Formula; Theory; Poisson's ratio of a randomly oriented polycrystal
anti-NiAs-type CrH; r2SCAN+rVV10; 0.110